subsurface interstitial O under the Al-terminated θ-CuAl2(001) surface, the most weakly bound atom of an adsorbed layer of 9.6 O atoms/nm² (7 per cell), with the others left on the surface, most stable site 2.15 to 5 Å deep
functional: rev-vdW-DF2
remark: the layer reconstructs the surface, and other reconstructions may be lower; a whole plane shifted sideways, so it may depend on the slab's size
vibrational frequency of O in the fixed host (lowest of three modes): 349 cm⁻¹
vibrational frequency of O in the fixed host (middle of three modes): 401 cm⁻¹
vibrational frequency of O in the fixed host (highest of three modes): 506 cm⁻¹

one oxygen atom introduced into the amorphous Ir45Ta55 structure, in one cell, at the highest saddle of the easiest endless path, with nearby atoms Ta 2.01, Ta 2.04, Ta 2.12, Ir 2.21 Å away
functional: DFT-r2SCAN
remark: a learned potential made the glass; no mode is imaginary here, as the unstable one also moves the host
vibrational frequency of O in the fixed host (lowest of three modes): 268 cm⁻¹
vibrational frequency of O in the fixed host (middle of three modes): 414 cm⁻¹
vibrational frequency of O in the fixed host (highest of three modes): 537 cm⁻¹

interstitial O in the subsurface of Si-terminated tetragonal WSi2(112), the most weakly bound atom of an adsorbed layer of 9.7 O atoms/nm² (8 per cell), with the others left on the surface, most stable site up to 2.15 Å deep
functional: rev-vdW-DF2
remark: the layer reconstructs the surface, and other reconstructions may be lower; metastable, as a structure with another adatom moved lies lower
vibrational frequency of O in the fixed host (lowest of three modes): 426 cm⁻¹
vibrational frequency of O in the fixed host (middle of three modes): 440 cm⁻¹
vibrational frequency of O in the fixed host (highest of three modes): 497 cm⁻¹

oxygen interstitial in the subsurface region of C54-TiSi2(111) (Si-terminated), axes a < b < c, 1.5 O atoms/nm², most stable site 2.15 to 4.3 Å deep
functional: rev-vdW-DF2
remark: the clean surface is partly reconstructed
vibrational frequency of O in the fixed host (lowest of three modes): 329 cm⁻¹
vibrational frequency of O in the fixed host (middle of three modes): 411 cm⁻¹
vibrational frequency of O in the fixed host (highest of three modes): 536 cm⁻¹